With r2SCAN meta-GGA, we obtain for CsNdHf2O6 in P4/mmm a formation energy from the elements of -3.37 eV/atom.

Calculations on Li5NBr2 in Immm with r2SCAN meta-GGA yield a formation energy from the elements of -1.12 eV/atom.

Calculations on inverse perovskite Yb3SnO with the free ion's multiplets yield a 300 K effective moment of the f-block ion in the free-ion limit of 0.00 μ_B.

Calculations on rhombohedral caesium germanium chloride with r²SCAN+rVV10 yield a volume of 30.8 Å³ per atom.

In the lab, LuAlO3 (Pnma) shows a density of 8.34 g/cm³ (perovskite, single crystal). Calculations on lutetium orthoaluminate in Pnma with r²SCAN+rVV10 yield a calculated density of 8.43 g cm⁻³, an E_hull (compound itself excluded from the hull) of -8 meV per atom and an E_coh per atom of 7.06 eV/atom.

Calculations on the (001) surface of NdNiRuGe2 in P4/nmm with RPBE yield a dissociation barrier of adsorbed CO (RPBE) of 1.69 eV, a DFT-RPBE CO dissociation barrier starting from the gas-phase molecule of 1.20 eV, a final-state energy EFS for CO dissociation (adjacent fragments, RPBE) of 0.25 eV, a transition-state energy ETS for dissociative adsorption of CO with the RPBE functional of 1.20 eV and a RPBE E_ads(CO, molecular) of -0.49 eV.

Calculations on Mg2HfNi2 in I4mm with r2SCAN meta-GGA yield a calculated density of 6.93 g cm⁻³, an E_coh per atom of 4.06 eV/atom and a density of states at the Fermi level of 0.554 per eV per atom.

With r²SCAN+rVV10, we obtain for YReB2 in Pnma a calculated density of 9.81 g cm⁻³, an E_hull (compound itself excluded from the hull) of -8 meV per atom, an E_coh per atom of 6.82 eV/atom and a density of states at the Fermi level of 0.12 per eV per atom.

With r2SCAN meta-GGA, we obtain for ErAl3C3 in P63/mmc a calculated density of 5.48 g cm⁻³ and an E_hull (compound itself excluded from the hull) of -115 meV per atom.

Experimentally, BaBr2 (Pnma) has a formation enthalpy of -180.4 kcal/mol (298 K). With r2SCAN meta-GGA, we obtain for barium dibromide in Pbca a formation energy from the elements of -2.52 eV/atom.

Calculations on HO–Si(O)–O–Si–Br dimers at +0.5% strain with DFT (PBE) yield a strain and steric energy penalty of 0.43 eV per dimer.

Calculations on the (100) facet of tungsten trisulphide in P21/m with r²SCAN+rVV10 yield a surface energy of 0.20 J/m2.